Calculated properties

Formula; Case; Functional; Remark; Anisotropic component (A∥ − A_iso)/2 of the ⁹¹Zr hyperfine tensor [MHz]
monoclinic ZrO₂; complex of a fluorine interstitial and germanium replacing zirconium, charge 0, spin 1/2, about C1 symmetry, nucleus: Zr with 8 O at 2.05 to 2.38 Å, 2.23 Å from the atom with the most spin; r2SCAN on HSE06 geometries; "a lower, rearranged state exists; the isotropic part lacks core polarization; in a test radical the isotropic part was over 25% off the all-electron value"; 0.41